compound, system, method, remark, total electron-impact ionization cross section Q_ion(200 eV) [Å²], total electron-impact ionization cross section Q_ion(500 eV) [Å²], total electron-impact ionization cross section Q_ion(1000 eV) [Å²]
gaseous TiOF2, name: difluorooxotitanium, binary-encounter-Bethe (BEB) theory on G0W0 levels//ωB97X-D3(BJ), not checked against measurements, 6.55, 4.29, 2.72
gaseous POF3, name: phosphoryl fluoride, binary-encounter-Bethe (BEB) theory on G0W0 levels//ωB97X-D3(BJ), not checked against measurements, 6.35, 4.19, 2.67